{"formula": "NaLiZnSe2 (sodium lithium zinc selenide)", "sg": "C2/m, #12", "case": "(010) facet, 6.1 Å slab", "xc": "r2SCAN+rVV10+SOC", "remark": "doubtful: it includes the strain energy of another functional's geometry", "surface energy σ [J/m²]": 0.63}
{"formula": "Hf-V-Zn compound Hf2VZn", "sg": "P4/mmm, #123", "xc": "GGA-PBEsol", "atomic volume [Å3/atom]": 17.3}